Calculated properties

According to transition-state theory on r²SCAN+rVV10 with PBEsol's prefactor, the isolated Ru adatom on Rh(111) at an A step (square microfacet) (remark: this method missed its lab check on barriers; functionals disagree on its spin; the slab's magnetism may be an artefact; the prefactor is assumed, and may be tenfold off) has an exchange rate per path for step descent at 25 °C of 4.1e+08 s⁻¹, an exchange rate per path for step descent at 100 °C of 2.6e+09 s⁻¹, an exchange rate per path for step descent at 250 °C of 2.1e+10 s⁻¹ and an exchange rate per path for step descent at 400 °C of 6.9e+10 s⁻¹.
At the transition-state theory on RPBE level, the isolated Ru adatom on Ni(111) at an A step (square microfacet) (remark: the same calculation in r2SCAN+rVV10 missed its lab check on barriers; the prefactor is assumed, and may be tenfold off) shows an exchange rate per path for step descent at 25 °C of 2.2e+10 s⁻¹ and an exchange rate per path for step descent at 100 °C of 5.5e+10 s⁻¹.
At the transition-state theory on PBEsol with r²SCAN+rVV10's prefactor level, a single Ag adatom at a densely packed step edge of Cu(100) (remark: the same calculation in r2SCAN+rVV10 missed its lab check on barriers; the prefactor is assumed, and may be tenfold off) shows an exchange rate per path for step descent at 25 °C of 0.22 s⁻¹, an exchange rate per path for step descent at 100 °C of 90 s⁻¹, an exchange rate per path for step descent at 250 °C of 87000 s⁻¹ and an exchange rate per path for step descent at 400 °C of 3.9e+06 s⁻¹.
According to transition-state theory on r²SCAN+rVV10 with PBEsol's prefactor, a single Mo adatom at a B step (with a triangular microfacet) of Ru(0001) (remark: this method missed its lab check on barriers; the slab's magnetism may be an artefact; the prefactor is assumed, and may be tenfold off) has an exchange rate per path for step descent at 25 °C of 18000 s⁻¹, an exchange rate per path for step descent at 100 °C of 800000 s⁻¹, an exchange rate per path for step descent at 250 °C of 6.2e+07 s⁻¹ and an exchange rate per path for step descent at 400 °C of 7e+08 s⁻¹.
At the transition-state theory on RPBE with r²SCAN+rVV10's prefactor level, an isolated Mo adatom at an In-alloyed close-packed step edge on Mo(110) (In in alternate edge sites) (remark: the same calculation in r2SCAN+rVV10 missed its lab check on barriers; the adatom is metastable, as it's lower once it enters or rearranges the surface; the added element's arrangement is assumed; the prefactor is assumed, and may be tenfold off) shows an exchange rate per path for step descent at 25 °C of 7.2 s⁻¹, an exchange rate per path for step descent at 100 °C of 1400 s⁻¹, an exchange rate per path for step descent at 250 °C of 580000 s⁻¹ and an exchange rate per path for step descent at 400 °C of 1.6e+07 s⁻¹.
According to transition-state theory on r²SCAN+rVV10, a single Cu atom adsorbed at the B step edge (triangular microfacet) of Al(111) (remark: this method missed its lab check on barriers; the prefactor is assumed, and may be tenfold off; only a scale, as the barrier is under 3 kT) has an exchange rate per path for step descent at 25 °C of 1.6e+12 s⁻¹, an exchange rate per path for step descent at 100 °C of 1.8e+12 s⁻¹, an exchange rate per path for step descent at 250 °C of 2e+12 s⁻¹ and an exchange rate per path for step descent at 400 °C of 2.1e+12 s⁻¹.
According to transition-state theory on RPBE with r²SCAN+rVV10's prefactor, a single Ta adatom at a densely packed step edge of W(110) (remark: the same calculation in r2SCAN+rVV10 missed its lab check on barriers; the prefactor is assumed, and may be tenfold off) has an exchange rate per path for step descent at 25 °C of 4.8e-11 s⁻¹, an exchange rate per path for step descent at 100 °C of 1.6e-06 s⁻¹, an exchange rate per path for step descent at 250 °C of 0.23 s⁻¹ and an exchange rate per path for step descent at 400 °C of 160 s⁻¹.
At the transition-state theory on RPBE with r²SCAN+rVV10's prefactor level, a single Ir adatom at an A step (with a square microfacet) of Ir(111) (remark: the same calculation in r2SCAN+rVV10 missed its lab check on barriers; the prefactor is assumed, and may be tenfold off) shows an exchange rate per path for step descent at 25 °C of 140000 s⁻¹, an exchange rate per path for step descent at 100 °C of 3.9e+06 s⁻¹, an exchange rate per path for step descent at 250 °C of 1.8e+08 s⁻¹ and an exchange rate per path for step descent at 400 °C of 1.5e+09 s⁻¹.
At the transition-state theory on PBEsol with r²SCAN+rVV10's prefactor level, a single Ag adatom at a B step (with a triangular microfacet) of Ag(111) (remark: the same calculation in r2SCAN+rVV10 missed its lab check on barriers; the prefactor is assumed, and may be tenfold off) shows an exchange rate per path for step descent at 25 °C of 2e+08 s⁻¹, an exchange rate per path for step descent at 100 °C of 1.2e+09 s⁻¹, an exchange rate per path for step descent at 250 °C of 8.9e+09 s⁻¹ and an exchange rate per path for step descent at 400 °C of 2.7e+10 s⁻¹.
At the transition-state theory on PBEsol level, the isolated W adatom on Pt(111) at an A step (square microfacet) (remark: the same calculation in r2SCAN+rVV10 missed its lab check on barriers; the adatom is metastable, as it's lower once it enters or rearranges the surface; the prefactor is assumed, and may be tenfold off; only a scale, as the barrier is under 3 kT) shows an exchange rate per path for step descent at 25 °C of 2.2e+11 s⁻¹, an exchange rate per path for step descent at 100 °C of 4e+11 s⁻¹, an exchange rate per path for step descent at 250 °C of 7.8e+11 s⁻¹ and an exchange rate per path for step descent at 400 °C of 1.1e+12 s⁻¹.
According to transition-state theory on RPBE, a single Ru adatom at a B step (with a triangular microfacet) of fcc Co(111) (remark: the same calculation in r2SCAN+rVV10 missed its lab check on barriers; the prefactor is assumed, and may be tenfold off) has an exchange rate per path for step descent at 25 °C of 3.4e+09 s⁻¹, an exchange rate per path for step descent at 100 °C of 1.2e+10 s⁻¹ and an exchange rate per path for step descent at 250 °C of 5.3e+10 s⁻¹.